First-principles data

alpha-titanium trichloride (#148), 2D sheet, layer count 1
functional: DFT (PBE)
E_vac − E_F: 5.20 eV

LaRhSi₃ (#107), (100)-oriented surface, 4.2-Å-thick slab
functional: r2SCAN meta-GGA
remark: doubtful
electronic density of states near the Fermi level (within about 0.2 eV): 0.622 states/eV per atom

Mo₂CSi (#31), (100)-oriented surface, 6.0-Å-thick slab
functional: DFT (PBEsol)
surface energy σ: 2.87 J/m2

InSbSeTe₂ (#160), 2D sheet, layer count 1
functional: DFT (PBEsol)
remark: doubtful
CBM depth below vacuum: 4.39 eV